{"formula": "La3Mg4Pd4", "sg": "Immm, #71", "xc": "r2SCAN", "avg. Bader charge (La) [e]": 1.37, "avg. Bader charge (Mg) [e]": 1.37, "avg. Bader charge (Pd) [e]": -2.40}
{"formula": "SrCeN2", "sg": "R-3m, #166", "xc": "r2SCAN", "avg. Bader charge (Sr) [e]": 1.43, "avg. Bader charge (Ce) [e]": 1.99, "avg. Bader charge (N) [e]": -1.71}